Calculated properties

Crystal & System & Functional & Remark & Result \\
\hline
non-crystalline SiO$_{2}$ with 4.1 surface OH groups per square nanometer & reaction O-H* + SiH3(NiPr2) → O-SiH3* + HNiPr2 (SiH3(NiPr2) = (diisopropylamino)silane), 1.45 nm² cell, gas at 10 Pa & transition-state theory on HSE06-D3(BJ)//r2SCAN+rVV10 & r2SCAN+rVV10 missed its lab check on sticking probabilities; one patch of a glass that a learned potential made; the reference surface relaxed to a lower form; the slab has a lower form & log10 of the net rate per site in s⁻¹, ignoring competing reactions (150 °C) 4.3; log10 of the net rate per site in s⁻¹, ignoring competing reactions (250 °C) 4.1; log10 of the net rate per site in s⁻¹, ignoring competing reactions (350 °C) 3.4; log10 of the net rate per site in s⁻¹, ignoring competing reactions (450 °C) 2.6 \\
bare Ru(0001) slab & reaction HfCp(NMe2)3 → C11H22HfN3* + H* (by C-H scission; HfCp(NMe2)3 = (cyclopentadienyl)tris(dimethylamido)hafnium) at a full inhibitor layer of (dimethylamino)trimethylsilane (bound by SiMe3(NMe2) → SiC5H14N* + ½ H2; 1.9 per nm²), 1.57 nm² cell, gas at 10 Pa & transition-state theory on optB88-vdW//r2SCAN+rVV10 & not checked against measurements; an unconfirmed saddle; assumes that the H is carried off; the inhibitors move aside, over an unknown barrier; with estimated vibrations & log10 of the net rate per site in s⁻¹, ignoring competing reactions (150 °C) -9.0; log10 of the net rate per site in s⁻¹, ignoring competing reactions (250 °C) -8.6; log10 of the net rate per site in s⁻¹, ignoring competing reactions (350 °C) -8.3 \\
hydroxylated ($\bar{1}$11) surface of monoclinic ZrO$_{2}$, with 4.5 bridging OH groups per nm² & reaction O-H* + MoO2Cl2 → O-MoO2Cl* + HCl at a full inhibitor layer of acetylacetone (enol) (bound by Hacac + OH* → C5H7O2* + H2O; 3.0 per nm²), 1.33 nm² cell, gas at 10 Pa & transition-state theory on r2SCAN+rVV10 & not checked against measurements; with estimated vibrations & log10 of the net rate per site in s⁻¹, ignoring competing reactions (250 °C) -3.9; log10 of the net rate per site in s⁻¹, ignoring competing reactions (400 °C) -3.4; log10 of the net rate per site in s⁻¹, ignoring competing reactions (550 °C) -3.0 \\
bare Mo(110) slab & reaction MoCl5 → MoCl4* + Cl* at a full inhibitor layer of methanethiol (bound by MeSH → CH3S* + ½ H2; 7.8 per nm²), 1.54 nm² cell, gas at 10 Pa & transition-state theory on r2SCAN+rVV10 & not checked against measurements; a product has no bond to the surface, and might desorb; an unconfirmed saddle; each molecule is taken to wait as the bound ion; the adsorbed precursor is ionized, so this holds only at about one per cell; the product can fall back, so it assumes a further step that takes 1 s; with estimated vibrations & log10 of the net rate per site in s⁻¹, ignoring competing reactions (250 °C) -10.5; log10 of the net rate per site in s⁻¹, ignoring competing reactions (400 °C) -8.5; log10 of the net rate per site in s⁻¹, ignoring competing reactions (550 °C) -7.1 \\